Calculated properties

Ru-Pt-Al compound Ru$_{2}$PtAl$_{3}$ in P4/mmm, P = 10 GPa / HSE12 / DOS near E$_{F}$ (about ±0.2 eV) 0.168 states/eV per atom
Nb-Co compound NbCo$_{2}$ in P6$_{3}$/mmc / optB88-vdW / net magnetization 0.0 μ_B/atom
Fe-Pd-Rh compound FePd$_{2}$Rh in I$\bar{4}$m2 / SevenNet-l3i5 (machine-learned potential) / V/N 15 A^3/atom
Co-Ga compound Co$_{2}$Ga$_{3}$ in P$\bar{3}$m1 / MS2 (remark: doubtful: it includes the strain energy of another functional's geometry) / formation energy per atom -0.2 eV atom⁻¹